Simulation summary

Formula  Space group  Case  Method  Remark  Result
α-cristobalite SiO₂(101) slab with 4.9 single Si–OH groups per square nanometer of surface  -  reaction Ta-O-H* + SiH3(NiPr2) → Ta-O-SiH3* + HNiPr2 (next cycle's ligand exchange; following O-H* + TaCl5 → O-TaCl4* + HCl and then O-TaCl4* + H2O → O-TaCl3(OH)* + HCl and then O-TaCl3(OH)* + H2O → O-TaCl2(OH)2* + HCl and then O-TaCl2(OH)2* + H2O → O-TaCl(OH)3* + HCl and then O-TaCl(OH)3* + H2O → O-Ta(OH)4* + HCl; the grafted Ta is bonded to one O and one OH of the surface), lateral cell size 1.63 nm²  r2SCAN+rVV10  -  newly formed Si–O bond distance in the final state 1.65 Å
Ge  Fd3̄m, no. 227  ordered Bi-for-Ge substitution (1 per 16 Ge sites), electrically neutral F4̄3m cell of Ge₁₅Bi, tensile test along [111], fully relaxed apart from the imposed strain  RPBE  not checked against measurements; earlier instabilities weren't tested  ideal tensile strength σ_ideal at the first Cauchy stress maximum 8.63 GPa; engineering tensile strain at peak stress 16.2 %; change in ideal tensile strength relative to the pure host -20.8 %
reaction Ru(acac)2(CO)2* → Ru(acac)2(CO)* + CO* on Al-terminated RuAl(100) precovered with 11.2 H per nm²  -  1.61 nm² cell, acac: acetylacetonate  RPBE//rev-vdW-DF2  it binds differently on the clean surface  change in transition-state energy from the clean surface, with both energies relative to the gas -1.44 eV
rhombohedral YOF  R-3m  interstitial Pd, with the pure elements as reservoirs  DFT-HSE06  a lower state may be missing; a hybrid suits this metal reservoir poorly; not checked against measurements  midgap formation energy 4.34 eV; most stable charge state with the Fermi level at midgap 0.00 e; ΔEf(q = +4) with the Fermi energy at the VBM -3.42 eV; ΔEf(q = +3) with the Fermi energy at the VBM -2.35 eV; ΔEf(q = +2) with the Fermi energy at the VBM -1.09 eV; ΔEf(q = +1) with the Fermi energy at the VBM 1.03 eV
otherwise H-covered 2×1 surface of 3C-SiC(001)  -  reaction H(g) + NH2* → NH* + H2(g) (abstraction by a radical) at a surface Si atom, neighbouring Si atom carrying H, lateral cell area 1.52 nm²  HSE06-D3(BJ)//r2SCAN+rVV10  r2SCAN+rVV10 missed its lab check on barriers; an electron probably moves on adsorption; the surface has already gained unpaired spins  activation barrier relative to the adsorbed state 1.20 eV
an O vacancy with added F near the interface of monoclinic HfO2(001) on amorphous SiO2  -  1.5 Å into the monoclinic HfO2 from interface 1  DFT-HSE06  one site in one model; this method missed its lab check  A_iso(177Hf) of the atom with the highest spin population, q = 0 -23.5 MHz
a single Sn adatom at a B step (with a triangular microfacet) of Pt(111)  -  -  r2SCAN+rVV10  this method missed its lab check on barriers; the slab's magnetism may be an artefact  hop barrier on the terrace at the top of the step 0.224 eV; diffusion barrier for hopping along the lower step edge 0.387 eV; hopping barrier for interlayer transport down the step, measured from the upper-edge site 0.463 eV; excess energy of the hop-down transition state over the terrace-hop transition state 0.359 eV; step-descent barrier by exchange, from the upper step edge 0.703 eV; EES (exchange), descent saddle relative to terrace saddle 0.598 eV
anatase O₂Ti  I4₁/amd, no. 141  vanadium atom occupying a titanium lattice site, charge 0, spin 1/2, about Cs symmetry, nucleus: V with 6 O at 1.77 to 2.08 Å, part of the defect and with the most spin  DD-PBE0 on HSE06 geometries  -  ∫(ρ↑ − ρ↓) dV over the atom's Voronoi cell 0.956 electrons